Simulation summary

r2SCAN run on CsCl-type ScRu (remark: not checked against measurements) finished: Drude plasma frequency squared, (ħω_p,D)² = 57.7 eV²
HSE06-D3(BJ)//r²SCAN+rVV10 run on a-Si3N4 surface bearing 4.3 NH2 groups and 4.3 NH groups per nm², reaction N-H* + Mo(MeCp)(CO)2(NO) → N-Mo(CO)2(NO)* + MeCpH (Mo(MeCp)(CO)2(NO) = dicarbonyl(methylcyclopentadienyl)(nitrosyl)molybdenum), lateral cell area: 1.16 nm² (remark: not checked against measurements; its edge-sharing tetrahedra may be unusually reactive; one patch of a glass that a learned potential made; the slab has a lower form) finished: E(adsorbed products) − E(separated reactants) = 0.10 eV, reaction energy to the fully separated products, referenced to the separated reactants = 0.53 eV, overall reaction energy, separated reactants to separated products (annealed surface) = 0.21 eV, E_des of the gaseous product = 0.43 eV